Calculations on Ga2MnZr in Cmmm with GGA-PBEsol yield a cell volume per atom of 15.8 Å3/atom.
Calculations on ordered Na0.5Li0.5NbO3 in R3 (at 8 GPa) with GW (G₀W₀@PBE) yield a calculated minimum direct energy gap of 4.773 eV.
Calculations on CN2Ta3 in Amm2 (+1% biaxial strain in the (010) plane) with GGA-PBEsol yield a largest N–ligand distance in the first coordination shell of 2.185 Å and a perpendicular strain ε_⊥ along the (010) normal of -0.681 %.
Calculations on AlCo2Ru in Fm-3m with LAK yield an electronic DOS in a window of about ±0.2 eV centered on the Fermi energy of 0.211 states/eV per atom, a mean carrier speed at the Fermi energy of 8.765 10⁵ m/s, a spin polarization near E_F of 52.08 % and a maximum local spin moment of 1.742 μB.